{"formula": "PbBi2MgO6", "sg": "R3", "xc": "r²SCAN", "avg. Bader charge (Pb) [e]": 2.09, "avg. Bader charge (Bi) [e]": 1.91, "avg. Bader charge (Mg) [e]": 1.76, "avg. Bader charge (O) [e]": -1.28}
{"formula": "HfVSi2O7", "sg": "C2, #5", "xc": "r2SCAN+U", "elastic constant C46 [GPa]": 19.7}
{"formula": "KAs2Se4", "sg": "P-1, #2", "xc": "r2SCAN+rVV10", "valence-band separation E_v1 − E_v2 [eV]": 0.32}
{"formula": "Sc2HfZr6", "sg": "C2/m, #12", "xc": "r²SCAN", "avg. Bader charge (Sc) [e]": 1.13, "avg. Bader charge (Hf) [e]": -0.68, "avg. Bader charge (Zr) [e]": -0.25}
{"formula": "KMnInCl4", "sg": "P21/m, #11", "xc": "r2SCAN+U+rVV10", "electron effective mass for density of states calculations [m₀]": 1.4, "effective conduction band density of states (300 K) [per cm³]": 4e+19, "gap to the next-higher conduction band in the same spin channel [eV]": 0.11, "m_h [m₀]": 2.8, "density-of-states mass m_d* for holes [m₀]": 3.2, "effective density of states for holes at T = 300 K [per cm³]": 1.5e+20}
{"formula": "LaPt4Ga2Al", "sg": "R-3m, #166", "xc": "r²SCAN", "enthalpy of formation [eV atom⁻¹]": -1.0}
{"formula": "LuCr4Am3O12", "sg": "Pm, #6", "xc": "r2SCAN+U shifted to the HSE06 gap", "long-wavelength refractive index": 2.19, "electronic dielectric constant": 4.82, "n at 589 nm": 2.26, "birefringence in the long-wavelength limit": 0.040, "optical anisotropy Δn (589 nm)": 0.067, "Abbe number": 19}
{"formula": "RbYbZrF7", "sg": "Cmcm, #63", "xc": "r2SCAN+SOC", "hole-band spin splitting [meV]": 0.00, "VB spin-splitting coefficient α [eV Å]": 0.00, "spin-splitting energy ΔE (CB) [meV]": 0.00, "spin-splitting coefficient α for conduction electrons [eV Å]": 0.00}
{"formula": "La4Bi2S9", "sg": "Pnma, #62", "xc": "r2SCAN+SOC", "hole-band spin splitting [meV]": 0.00, "VB spin-splitting coefficient α [eV Å]": 0.00, "spin-splitting energy ΔE (CB) [meV]": 0.00, "spin-splitting coefficient α for conduction electrons [eV Å]": 0.00}
{"formula": "Zr3PdAu2Al3", "sg": "P-62m, #189", "xc": "r²SCAN", "reflectance at 450 nm [%]": 56, "reflectance at 550 nm [%]": 50, "reflectance at 633 nm [%]": 52, "reflectance at 650 nm [%]": 52}
{"formula": "YSc2AgO", "sg": "P4/mmm, #123", "xc": "r²SCAN", "V_zz(Sc) [×10²¹ V/m²]": -1.92, "EFG asymmetry parameter η at the Sc site": 0.76, "unsigned quadrupole coupling constant (QCC) of Sc [MHz]": 10.2, "highest pure quadrupole resonance frequency of scandium [MHz]": 2.06, "V_zz(Ag) [×10²¹ V/m²]": -1.72, "EFG asymmetry parameter η at the Ag site": 0.00}
{"formula": "La3Ni2Rh2Ge4", "sg": "Immm, #71", "xc": "r²SCAN", "ε_2 at 0.5 eV excluding the intraband (Drude) term": 68, "ε_2 at 0.75 eV excluding the intraband (Drude) term": 46, "ε_2 at 1 eV excluding the intraband (Drude) term": 36, "ε_2 at 1.25 eV excluding the intraband (Drude) term": 25, "ε_2 at 1.5 eV excluding the intraband (Drude) term": 16, "ε_2 at 2 eV excluding the intraband (Drude) term": 13}